DFT results

Compound & Space group & Case & Functional & Remark & Result \\
\hline
ZnO & - & Sn$_\text{Zn}$–Ag$_\text{Zn}$, charge +2, spin 1/2, about C1 symmetry, nucleus: Zn with 4 O at 1.96 to 1.98 Å, 3.44 Å from the atom with the most spin & DD-PBE0 on HSE06 geometries & the isotropic part lacks core polarization & ⁶⁷Zn Fermi contact parameter a -5.91 MHz; ⁶⁷Zn anisotropic hyperfine constant b (A∥ = a + 2b) -0.69 MHz \\
the gas-phase ligand exchange ScCp2Cl + Al(CH3)3 → Sc(CH3)Cp2 + Al(CH3)2Cl & - & - & PW6B95-D3(BJ)//ωB97X-D3(BJ) & not checked against measurements & 298 K reaction enthalpy 64.7 kJ/mol \\
HfO$_{2}$(-111) (monoclinic, hydroxylated, terminal OH 2.3/nm², bridging OH 2.3/nm²) & - & band of the O-H stretch of hydrogen-bonded OH bonded to two Hf (the 2nd highest in wavenumber of 3 such; one mode per cell) at the reacting site after the step O-H* + TiCl4 → O-TiCl3* + HCl, 1.3 nm² cell & r2SCAN+rVV10 & such values missed their lab check in r2SCAN+rVV10; the product may have lower forms; rough for a hydrogen-bonded group & anharmonic vibrational frequency in the Morse approximation 2982 cm^-1 \\
bulk iron & Im-3m & etch reaction Fe(s) + 2 HCl(g) + 2 CO(g) → FeCl2(CO)2(g) + H2(g) & r2SCAN+rVV10 & not checked against measurements & overall reaction energy, normalised to the number of atoms removed -1.25 eV \\